Task: estimate the r2SCAN result for Ca on Al's site next to a vacancy of N in wurtzite AlN [P63mc] (net spin 1 μB at charge -1 and 0 μB at charge -2) (remark: this method missed its lab check).
Answer: charge-state transition level (2-/-) referenced to the VBM 4.71 eV and charge-state transition level (2-/-) under the CBM 0.20 eV

Task: estimate the r²SCAN-D4//ωB97X-D3(BJ) result for the reactant complex of the gas-phase abstraction Ta((CH3)3CN)(N(CH3)2)3 + OH → Ta(CH3C(CH2)(CH3)N)(N(CH3)2)3 + H2O (spin multiplicity 2) (remark: not checked against measurements).
Answer: enthalpy minus the summed enthalpies of the isolated reactants, all at 298 K -235.2 kJ mol⁻¹

Task: estimate the TASK result for a nitrogen dangling bond with three Ga neighbours plus an added F atom, near the interface of SiO$_2$ grown on the polar faces of Al$_{0.25}$Ga$_{0.75}$N (N-face Al$_{0.25}$Ga$_{0.75}$N(000-1)/SiO$_2$, interface no. 2, 1.1 Å on the Al$_{0.25}$Ga$_{0.75}$N side) (remark: one site in one model; a lower structure may be missing; the passivant doesn't stay bonded at the defect; the defect moves or rebonds away from this site; the same calculation in HSE06 missed its lab check).
Answer: ε(-1/-2) − E$_{VBM}$, Al$_{0.25}$Ga$_{0.75}$N 2.00 eV

Task: estimate the LDA result for Al/F co-substituted polar orthorhombic Hf$_{0.5}$Zr$_{0.5}$O$_2$, Al at 6.25% of the cation sublattice and F at 3.12% of the anion sublattice (no applied stress, one quasirandom Hf$_{15}$Zr$_{15}$Al$_2$O$_{62}$F$_2$ supercell, single-domain homogeneous reversal, Pbcm-mediated, O crossing from one side of the cation planes to the other) (remark: the same calculation in r2SCAN+rVV10 missed its lab check; real films switch at far lower fields).
Answer: intrinsic coercive field for forward switching, from the steepest slope of the energy path 14.1 MV/cm and theoretical intrinsic coercivity from the steepest slope of the polarization-reversal path, backward 14.0 MV/cm

Q: What does r²SCAN on r²SCAN+rVV10 geometries give for a Si atom (in C2H7NSi; bonded to H and N, and to N of the surface) of the adsorbed product of the step N-SiH(NMe2)2* + H → N-SiH(NMe2)* + HNMe2 (earlier: SiH(NMe2)3 binds at N-H and loses NMe2 as HNMe2) on NH$_2$/NH-terminated β-Si$_3$N$_4$(0001) with 6.0 NH$_2$ nm⁻² and 6.0 NH nm⁻² (adsorbate coverage of 0.67 per nm²) (remark: the product may have lower forms)?
A: The ground-state Bader charge of Si is 2.13 e, the Bader charge of Si with the core hole (hole charge included) is 1.89 e, the ground-state spin moment on the silicon atom is 0.23 Bohr magnetons, the local spin moment m$_s$(Si) with the core hole present is 0.19 Bohr magnetons and the adsorbate Bader electron gain in the core-hole state (overstates charge transfer) is 0.44.

Q: What does RPBE + harmonic transition-state theory on rescaled r²SCAN geometries and vibrations give for interstitial phosphorus diffusion in cubic cobalt aluminide [Pm-3m] (P_P2 = 1 bar, hypothetical dilute solution with compound formation suppressed) (remark: not checked against measurements; run without spin, though r2SCAN would give the crystal moments; the small cell strains the interstitial, raising its energy; the small cell strains the saddle, raising its energy)?
A: The log10 permeability in atoms/(m·s) at 100 °C is -47.6, the log10 permeability in atoms/(m·s) at 400 °C is -18.6 and the log10 permeability in atoms/(m·s) at 800 °C is -5.2.

Q: What does r2SCAN give for interstitial K in amorphous W$_{39}$Si$_{23}$N$_{38}$ (atom relaxed after insertion at the largest voids, unweighted mean over sites) (remark: this method missed its lab check; a learned potential made the glass; other atoms move most in some hops; the glass settled further at some sites; single hops understate the barrier to diffusion)?
A: The single-hop diffusion barrier, easiest hop is 2.78 eV and the E$_{sol}$ at the saddle point of the easiest hop, referenced to bulk K is 3.47 eV.

Task: estimate the rev-vdW-DF2 result for the reaction Mo((CH3)3CN)2(N(CH3)2)2* → Mo(CH3C(CH2)(CH3)N)((CH3)3CN)(N(CH3)2)2* + H* on Si-terminated tetragonal MoSi2(112) precovered with 1.8 (CH3)3CN per nm² (slab cell with a surface area of 1.65 nm²) (remark: this method missed its lab check on clean surfaces' barriers; the surface itself rearranges).
Answer: reaction barrier measured from the adsorbed reactant 2.04 eV and E$_{TS}$ relative to the gas-phase reactant 0.54 eV

Task: estimate the r2SCAN result for an In atom (bonded to 6 O; 3.90 Å from the defect) at an O vacancy holding one H (charge -1; as H on metal; the missing O was bonded to 1 Ga and 3 Zn; nearest metals Ga at 1.8 Å, Zn at 1.9 Å, Zn at 2.5 Å, Zn at 2.9 Å and Zn at 3.3 Å) in amorphous In-Ga-Zn oxide (In:Ga:Zn = 2:1:3) (remark: such values missed their lab check, which had only other elements; a learned potential made the glass; it may ionize in a larger cell; metals trap two of the electrons, and in HSE06 such forms are almost never as stable as charge +1).
Answer: C_Q(¹¹⁵In) -349 MHz and quadrupole asymmetry parameter η 0.69

Q: What does r2SCAN give for an additional Ar atom in a-TaN (averaged over cells, excluding ZPE) (remark: not checked against measurements; a most stable site has a host atom moved to another place, and a lower one may have been missed; a learned potential made the glass)?
A: The incorporation energy at the most stable site per atom, relative to Ar gas is 3.49 eV.

Task: estimate the RPBE//r²SCAN+rVV10 result for initially unpassivated 4H-SiC(11-20) with 11.2 nm⁻² adsorbed F (1.07 nm² slab cell) (remark: a rebuilt layer, which a real surface needn't reach; r2SCAN+rVV10 missed its lab check on level shifts).
Answer: E$_{vac}$(modified) − E$_{vac}$(unmodified), each relative to the potential deep in the slab 1.33 eV

Q: What does LDA on r²SCAN+rVV10 geometries give for a free-standing (100) slab of polar orthorhombic (Pca21) ZrO$_2$ with 6 cation layers (polar axis [001], F-substituted surfaces, 1 O per 26 Å² on each face exchanged for 2 F apiece) (remark: not checked against measurements; the bare film is only metastable)?
A: The substitution energy per O replaced with 2 F, relative to the clean slab, with HF as reactant and H$_2$O as by-product (negative if exothermic) is -2.804 eV.